Calculated properties

We ran r2SCAN meta-GGA on interstitial C in W (space group Im-3m) (108-site supercell) and found that its highest eigenvalue of the force-dipole tensor is 28.6 eV.